First-principles data

With r2SCAN+rVV10, we obtain for Tl$_2$NpCl$_4$F$_2$ in C2/m an average Bader volume of Tl of 29.8 Å3, an average Bader volume of Np of 17.7 Å3, an average Bader volume of Cl of 29.0 Å3 and an average Bader volume of F of 16.1 Å3. With r²SCAN, we obtain for ScWC$_2$ in R$\bar{3}$m an average Bader volume of Sc of 8.7 Å3, an average Bader volume of W of 11.4 Å3 and an average Bader volume of C of 12.1 Å3. With r2SCAN+rVV10, we obtain for KTlSiSe$_3$ in C2/m an average Bader volume of K of 22.6 Å3, an average Bader volume of Tl of 31.7 Å3, an average Bader volume of Si of 8.4 Å3 and an average Bader volume of Se of 38.0 Å3. With r2SCAN+U, we obtain for V$_2$O(BO$_3$) in P2$_1$/c an average Bader volume of V of 8.8 Å3, an average Bader volume of B of 1.5 Å3 and an average Bader volume of O of 12.3 Å3.